First-principles data

Crystal & System & Theory & Remark & E$_{B}$(Hf 4f7/2) (adsorbate-free surface E$_{vac}$ = 0, calibrated to one experimental line) [eV] \\
\hline
hydroxylated m-HfO$_{2}$($\bar{1}$11) slab with 2.3 singly coordinated and 2.3 bridge-bonded OH groups per nm² of surface & surface Hf atom (bonded to 6 O, and to N of the adsorbate; 1.6 Å below the adsorbate-free surface's top heavy atom) beside intact adsorbed (3-aminopropyl)triethoxysilane, adsorbed at a surface density of 0.76 × 10¹⁴ per cm² & PBEsol ΔSCF on r2SCAN+rVV10 geometries & its lab check passed, but had no case like this; partly dissociated, with a bond stretched by over 18%; its calibration, in a metal, may not carry over; a bond of the surface opens; less sure for a transition metal in a compound & 21.04 \\